First-principles data

compound, symmetry, theory, result, experiment
Ca4N5, Pbam, DFT-PBE, atomic volume 15.1 Å³/atom, -
Ruddlesden–Popper Ba3Sn2O7, -, HSEsol, theoretical band gap 3.80 eV, -
spinel FeCr2O4, -, DFT-r2SCAN, ΔEf -2.14 eV atom⁻¹, "formation enthalpy = -1444.7 kJ/mol (chromite, 298 K)"
BiSnBr2, P-3m1, r2SCAN+rVV10, mass density 5.79 g/cc; energy relative to the most stable decomposition products 63 meV per atom; atomisation energy per atom 2.80 eV atom⁻¹, -
FeRh2O5H, P-3m1, r2SCAN+rVV10, mass density 6.35 g/cc; energy relative to the most stable decomposition products 60 meV per atom; atomisation energy per atom 4.84 eV atom⁻¹, -
CoSbTe, P213, DFT-r2SCAN, ΔEf -0.14 eV atom⁻¹, -
KMnS2, I-42d, DFT-r2SCAN, atomic volume 23.9 Å³/atom, -
CrTiO3, Ibca, r2SCAN+U+rVV10, theoretical band gap 0.61 eV, -